First-principles data

a-SiO2 (1 OH per 6 Si, Si36O75H6 supercell), reaction Si-O + H2 → Si-H + H-O of one molecule with one Si-O bond, single reaction site picked for a low TS: breaking bond 1.64 Å, first shell of attacked Si 4 O, first shell of leaving O 2 Si, angle at leaving atom 120° by PBE0-D3(BJ) on r²SCAN+rVV10 geometries (remark: the same calculation in r2SCAN+rVV10 missed its lab check on reaction energies; the glass is a bond-switching model) -> reaction energy (from the free gas and the empty glass, negative if favourable) 0.66 eV
non-crystalline Al2O3, reaction Al-O + H2S → Al-SH + H-O of one molecule with one Al-O bond, breaking one 1.88 Å bond picked so that both TS and product lie low in energy, where the target Al has 5 bonds to O and the outgoing O has 3 to Al, the breaking one meeting the others at 94° and 131° by r²SCAN on r²SCAN+rVV10 geometries (remark: the same calculation in r2SCAN+rVV10 missed its lab check on reaction energies; a learned potential made the glass; other bonds change too; the search is unsure in glasses with a metal; the attacked bond doesn't fully break) -> reaction energy (from the free gas and the empty glass, negative if favourable) 0.51 eV